Task: estimate the r²SCAN+rVV10 result for the reaction Si-O + H2 → Si-H + H-O of one molecule with one Si-O bond in vitreous ZrSiO4 (attack on Si bonded to 4 O, cleaving one typical 1.64 Å bond to O that bridges 2 Si at 120°) (remark: this method missed its lab check on reaction energies; a learned potential made the glass; other bonds change too; the search is unsure in glasses with a metal).
Answer: G(products) − G(reactants) at 25 °C with each gas at 1 bar 2.28 eV, G(products) − G(reactants) at 400 °C with each gas at 1 bar 2.74 eV and G(products) − G(reactants) at 900 °C with each gas at 1 bar 3.36 eV